DFT results

Y2ZrIn2 in Immm, No. 71 by SevenNet-l3i5 (machine-learned potential) (remark: doubtful: it relaxed to a cell whose proportions differ from the given one's by over 8%) => V/N 27.3 Å³/atom
ZrGeC2 in P3m1, on the lattice of ZrSiC2 by HSE06 hybrid DFT => calculated min. direct gap 1.794 eV
In2GaAl2Sb5 in I-4m2 by DFT-LDA => average electron effective mass 0.03 m0
NbRhPb in F-43m, No. 216 by DFT-LDA (remark: doubtful) => ⟨ε_∞⟩ 25.85, static refractive index n(0) averaged over directions 5.084
V3Ru in Immm by PET-MAD-S 1.6 (machine-learned potential) (remark: without LO-TO splitting) => maximum zone-center phonon frequency (no LO-TO splitting) 285 cm⁻¹
ZrAu2In in Pmmm, No. 47 by r2SCAN+SOC (remark: doubtful: it includes the strain energy of another functional's geometry) => enthalpy of formation -0.45 eV atom⁻¹
HfZrTa2N4 in Pmm2, No. 25 by MACE-MPA-0 (machine-learned potential) => shear modulus (VRH average) 155.8 GPa, E_Hill 400.3 GPa, ν (Hill average) 0.284, v_L (polycrystal) 6.373 km/s, polycrystalline shear wave velocity 3.498 km/s, Θ_D (elastic) 518.8 K
AuBiS2 in R-3m, No. 166, +1.5% biaxial strain in the (0001) plane by GW (G0W0@HSE06) => calculated min. direct gap 2.228 eV
Y2In2AlN5 in R-3m, No. 166 by r2SCAN meta-GGA => ε(0) 36.7
Ca2N2Cl in C2/c by PET-OMAD-S (machine-learned potential) => enthalpy of formation -1.33 eV atom⁻¹
ZrAgGe2 in P4/nmm, No. 129 by HSE06 hybrid DFT => shear modulus (VRH average) 66.83 GPa, E_Hill 168.2 GPa, C11 195.7 GPa, C12 100.8 GPa, C13 74.79 GPa, C33 162.7 GPa
TaWV2Ge2 in P4mm, No. 99 by DFT (PBEsol) => V/N 14.6 Å³/atom
BaLaAu2As2 in P-3m1, No. 164 by DFT (PBEsol) => average DOS within approximately ±0.2 eV of the Fermi level 0.479 states/eV per atom, shear modulus (VRH average) 35.26 GPa, E_Hill 91.13 GPa, C11 141.2 GPa, C12 58.07 GPa, C13 47.91 GPa
CaNiGeSi2 in I4mm, No. 107 by MS2 => average DOS within approximately ±0.2 eV of the Fermi level 0.279 states/eV per atom
MgHgSe2 in I-42d, No. 122, +2% uniaxial strain along [001] by DFT-LDA => V/N 27.0 Å³/atom
ZnSc2ZrN4 in I-4, No. 82 by GW (G0W0@HSE06) => calculated band gap E_g 3.94 eV